Computed values

CaIn2SiO6 (Cc), -3.6% biaxial strain in the (001) plane, other dimensions held / EV93 (remark: doubtful) / hole mass (harmonic mean over directions) 2.351 m_e